DFT results

CClLa₂ [R3̄m] by r2SCAN → average Bader volume of La 23.4 Å³, average Bader volume of C 19.8 Å³, average Bader volume of Cl 28.1 Å³
Br₆RbSrTm [P3̄1c] by r2SCAN+rVV10 → splitting of the top two valence bands 0.00 eV